DFT results

compound & symmetry & system & method & remark & result \\
\hline
GaAlN2 & P3m1 & - & B3LYP & without LO-TO splitting & top optical phonon 717 cm⁻¹ \\
ScCuSi2As4 (121) & I-4 & - & DFT-r2SCAN & perhaps lowered by a distortion & surface energy 0.7 J/m² \\
KSr3Ti2Ta2O12 & R-3m & - & DFT-r2SCAN & - & net moment 0.0 μB per atom \\
Pb3BiAuS5 & Cm & - & r²SCAN with spin-orbit coupling & - & spin splitting at the valence edge in r2SCAN 23 meV; linear coefficient of the valence edge's spin splitting in r2SCAN 0.53 eV Å; share of Rashba's pattern in the valence edge's spins in r2SCAN 87 %; share of the valence edge's spins on one axis in r2SCAN 74 %; overall share of the valence edge's spins on one axis in r2SCAN 73 % \\
MgAl2Si4C6 & P-3m1 & carriers: holes & PBEsol, with HSE06's band energies & - & hole mobility from full matrix elements, along the best axis 17 cm²/(V s); hole mobility in the basal plane, where the crystal is tetragonal, trigonal or hexagonal 17 cm²/(V s); hole mobility along c, where the crystal is tetragonal, trigonal or hexagonal 0.0 cm²/(V s); weighted hole mobility, the mobility times the density-of-states mass to the power 3/2 140 cm²/(V s); momentum relaxation time of holes 18 fs; size of the Seebeck coefficient with 10¹⁸ holes per cm³, by that model 620 μV/K \\
Pd5Ga4O16 & C2/m & - & DFT-r2SCAN & - & volume 13 Å³ per atom \\
Hf3O & R-3c & - & r²SCAN, with independent particles & - & film's extinction coefficient k at 248 nm 1.89; film's refractive index n at 248 nm 1.77 \\
AlAsO4 (aluminum arsenate) & Cmmm & (010) facet & DFT-r2SCAN & - & ionization potential 7.9 eV \\
Li3Bi2Te & P4/nmm & - & r²SCAN+rVV10 & - & energy of formation -0.6 eV per atom \\
FeCrO3 (120) & Pna2_1 & - & r²SCAN+U & - & surface energy 1.6 J/m² \\
Li5Si3 & R-3m & spin-orbit: if heavy & r²SCAN with the coupling to phonons & - & Sommerfeld coefficient γ in r2SCAN, with any correction for spin-orbit coupling 4.40 mJ/(mol K²) \\
GaGeSe & R-3m & - & r²SCAN+D4 & - & energy above competing phases 8 meV/atom \\
CuIn & P6/mmm & - & r²SCAN+rVV10 & - & density 8.19 g/cm³; energy above competing phases 5 meV/atom; cohesive energy 3.45 eV/atom; states at Fermi level 0.32 per eV per atom \\
SrGe2S2 & P-3m1 & - & r²SCAN with spin-orbit coupling & - & inversion energy by r2SCAN (negative if inverted) -0.60 eV \\
GaSiAsSe & R3m & - & DFT-r2SCAN & - & shear modulus 18 GPa; Young's modulus 43 GPa \\
Sn3Ge5Si2O20 & P2 & - & MPB, on r²SCAN with the gap of HSE06 & - & shortest wavelength at which a waveguide's dispersion is anomalous 545 nm \\
ScZr3 & Pm-3m & - & isotropic Eliashberg theory in r²SCAN & - & superconducting temperature by isotropic Eliashberg theory in r2SCAN 14.6 K \\
Zn2I3Br3 & C2 & - & r²SCANh & - & energy of formation -0.8 eV per atom \\
PbVO3 & P21/m & - & r²SCAN+U & the magnetic order is undecided & largest atomic moment 0.73 μB; magnetisation 0.16 T; lead of parallel spins over the best other order 0.0 meV per magnetic atom \\
AlSbO4 (aluminum antimonate) & Cmmm & - & first-order quasi-harmonic phonons in HSE06 (with r²SCAN's k-mesh correction) & - & volume at 300 K with vibrations by HSE06 10.24 Å³ per atom; share of the positive part of the expansion at 300 K that modes with a negative Grüneisen parameter cancel, by HSE06 2 % \\
AlB2-type DyGa2 & - & - & DFT-r2SCAN & - & bulk modulus 84 GPa \\
Y2NbC2 (10-14) & P-3m1 & - & r²SCAN+rVV10 & - & work function 3.5 eV \\
WMoO6 & P-1 & - & DFT-r2SCAN & - & electronic permittivity 5.40; lowest optical vibration at Γ 54 cm⁻¹; highest vibration at Γ, with the longitudinal shift 1050 cm⁻¹; mean frequency of the polar vibrations 167 cm⁻¹ \\
anti-NiAs-type rhodium monoboride & - & - & r²SCAN, quasi-harmonic to first order & - & mean linear thermal expansion at 300 K by r2SCAN 7.9 10⁻⁶/K; mean linear thermal expansion from 300 to 1000 K by r2SCAN 9.3 10⁻⁶/K; mean Grüneisen parameter at 300 K by r2SCAN 2.06; thermal pressure coefficient at 300 K by r2SCAN 6.75 MPa/K \\